First-principles data

Within DFT (LDA), Lu- and Ta-codoped o-Hf0.5Zr0.5O2 (Pca2₁), Lu at 3.12% and Ta at 3.12% of the cation sublattice (no applied stress, one quasirandom Hf15Zr15LuTaO64 supercell, lowest-energy route found for polarity inversion of 32 f.u., path unconstrained) (remark: not checked against measurements) is found to have an energy barrier to polarisation reversal, ΔE_b of 46.6 meV per formula unit.
gaseous C2H2⁺ (doublet, cation of: acetylene) was studied in ωB97X-D3(BJ), where its zero-point vibrational energy equals 0.717 eV, its lowest harmonic vibrational wavenumber equals 676 cm⁻¹ and its highest normal-mode frequency (harmonic) equals 3372 cm⁻¹.
H interstitial in 3:1:1 (In:Ga:Zn) amorphous In-Ga-Zn oxide (total charge -1, r(H–Ga)₁ = 1.56 Å, r(H–Ga)₂ = 2.12 Å, r(H···O) = 2.34 Å to the nearest O) was studied in DFT (r2SCAN) (remark: a learned potential made the glass; this method's wavenumbers just missed their lab check), where its wavenumber of the stiffest harmonic H mode equals 1894 cm⁻¹ and its Bader charge on H equals -0.41 e.
MoO2Cl2 adsorbed on a full inhibitor layer of 3-hexyne (bound by hexyne → C6H9* + ½ H2; 3.2 per nm²), less one molecule per cell, on pristine Ru(0001) (supercell area 1.57 nm², p_gas = 10 Pa) was studied in transition-state theory on r²SCAN+rVV10 (remark: not checked against measurements; with estimated vibrations), where its base-10 logarithm of the equilibrium fractional coverage of the intact adsorbate at 400 °C, without reactions equals -9.1.
An In atom (neighbours O at 2.06, 2.11, 2.18, 2.26, 2.31 and 2.57 Å; nearest metal In at 3.08 Å; 4.98 Å from the defect) at an O vacancy (charge +1; the missing O was bonded to 1 In and 2 Ga; nearest metals Ga at 1.7 Å, Ga at 2.2 Å, In at 2.2 Å, In at 3.2 Å and Ga at 3.2 Å) in amorphous In-Ga-O with In:Ga = 3:1 was studied in HSE06 on r²SCAN geometries (remark: not checked against measurements; a learned potential made the glass; this method's Ga and In couplings were 30 to 70% too small in two measured radicals; the isotropic part lacks core polarization; this form is never the stable one in HSE06), where its isotropic hyperfine constant A_iso of ¹¹⁵In equals 100 MHz, its ¹¹⁵In A-tensor principal value (smallest by absolute value) equals 98.0 MHz, its A_mid(¹¹⁵In) (hyperfine principal value of intermediate magnitude) equals 98.0 MHz and its principal value of A(¹¹⁵In) with the largest magnitude equals 104 MHz.
a single Si adatom on bare Si(100), with buckled dimers (p(2×2)) was studied in transition-state theory on rev-vdW-DF2 with r²SCAN+rVV10's prefactor (remark: the same calculation in r2SCAN+rVV10 missed its lab check on barriers; the search for paths was incomplete; probably depends on the cell's size), where its Γ_hop per path in the second easiest direction at 25 °C equals 6.4e-06 s⁻¹, its Γ_hop per path in the second easiest direction at 100 °C equals 0.033 s⁻¹, its Γ_hop per path in the second easiest direction at 250 °C equals 560 s⁻¹ and its Γ_hop per path in the second easiest direction at 400 °C equals 120000 s⁻¹.
A zinc-on-aluminum substitution in wurtzite aluminum nitride (charge state -1, free-carrier scattering neglected, defect concentration 1 × 10²⁰ cm⁻³, directionally averaged) was studied in PBEsol (partly with r²SCAN force constants) + T-matrix and Boltzmann transport (remark: the same calculation in r2SCAN missed its lab check on dopants that give free carriers; the defect's scattering is probably a little low), where its phonon thermal conductivity at 300 K with defect-induced force-constant changes but no mass difference equals 227 W/(m K).
Within RPA+rSE@PBEsol//r²SCAN+rVV10, HF on an aminated monoclinic HfO2(001) slab with 3.8 bridging NH2 and 3.8 bridging OH per nm² (molecular adsorbate, areal density 0.95 nm⁻²) (remark: not checked against measurements; the surface is metastable, as it has a lower form; at best metastable, as a reacted form is lower in r2SCAN+rVV10) is found to have an adsorption energy E_ads (negative = exothermic) of -0.41 eV.